{"compound": "Ta3GaB3", "space_group": "Imm2", "method": "PBEsol", "remark": "doubtful: the cell and its end members may not have kept one structure", "energy of mixing from Ta3B4 and Ta3Ga4 in the Immm structure [meV/atom]": 174.7}